Q: What does r2SCAN shifted to the HSE06 gap give for KNa2SbF6 (R3)?
A: The onset of direct absorption at 1 per μm is 5.99 eV, the calculated onset above band gap is 0.06 eV, the onset of direct absorption at 10 per μm is 6.16 eV, the direct absorption at 589 nm is 0.00 per μm and the efficiency of an ideal solar cell 0.5 μm thick by direct absorption is 0.0 %.

Task: estimate the r2SCAN+rVV10 shifted to the HSE06 gap result for Rb2ZnSnCl6 (#1).
Answer: onset of direct absorption at 1 per μm 4.30 eV, calculated onset above band gap 0.17 eV, onset of direct absorption at 10 per μm 4.49 eV, direct absorption at 589 nm 0.00 per μm and efficiency of an ideal solar cell 0.5 μm thick by direct absorption 0.0 %

Task: estimate the r2SCAN shifted to the HSE06 gap result for Ga3Cm(BO3)4 (R32).
Answer: onset of direct absorption at 1 per μm 6.86 eV, calculated onset above band gap 0.47 eV, onset of direct absorption at 10 per μm 7.72 eV, direct absorption at 589 nm 0.00 per μm and efficiency of an ideal solar cell 0.5 μm thick by direct absorption 0.0 %

Q: What does r2SCAN+rVV10 shifted to the HSE06 gap give for ZnZrCl6 (P-31c)?
A: The onset of direct absorption at 1 per μm is 4.66 eV, the calculated onset above band gap is 0.05 eV, the onset of direct absorption at 10 per μm is 4.80 eV, the direct absorption at 589 nm is 0.00 per μm and the efficiency of an ideal solar cell 0.5 μm thick by direct absorption is 0.0 %.

Q: What does r2SCAN+U shifted to the HSE06 gap give for MgMnTi2O6 (#146)?
A: The onset of direct absorption at 1 per μm is 3.54 eV, the calculated onset above band gap is 0.03 eV, the onset of direct absorption at 10 per μm is 3.69 eV, the direct absorption at 589 nm is 0.00 per μm and the efficiency of an ideal solar cell 0.5 μm thick by direct absorption is 1.1 %.

Task: estimate the r2SCAN+U shifted to the HSE06 gap result for Sr2Ni(BO3)2 (#12).
Answer: onset of direct absorption at 1 per μm 5.64 eV, calculated onset above band gap 0.21 eV, onset of direct absorption at 10 per μm 5.82 eV, direct absorption at 589 nm 0.00 per μm and efficiency of an ideal solar cell 0.5 μm thick by direct absorption 0.0 %

Q: What does r2SCAN+U shifted to the HSE06 gap give for Li8CoO5F (#1)?
A: The onset of direct absorption at 1 per μm is 3.47 eV, the calculated onset above band gap is 0.08 eV, the onset of direct absorption at 10 per μm is 3.87 eV, the direct absorption at 589 nm is 0.00 per μm and the efficiency of an ideal solar cell 0.5 μm thick by direct absorption is 0.7 %.

Q: What does r2SCAN shifted to the HSE06 gap give for CaCO3 (calcium carbonate) (#150)?
A: The onset of direct absorption at 1 per μm is 7.56 eV, the calculated onset above band gap is 0.52 eV, the onset of direct absorption at 10 per μm is 7.67 eV, the direct absorption at 589 nm is 0.00 per μm and the efficiency of an ideal solar cell 0.5 μm thick by direct absorption is 0.0 %.